Computed values

## bare (0001)-oriented α-Al2O3 substrate, ordered monolayer of the phosphonic acid C6H6F9O3P (R-PO(OH)2 → RPO3H* + H*, R = 1H,1H,2H,2H-perfluorohexyl, H* on a surface anion), 2.04 × 10¹⁴ molecules/cm², 2 per cell
optB88-vdW on rev-vdW-DF2 geometries results
remark: not checked against measurements; protons moved, so the layer isn't quite the equation's product; includes a rearrangement of the surface
energy change per molecule on reaction of the gas with the uncoated surface (negative if energy is released): -4.96 eV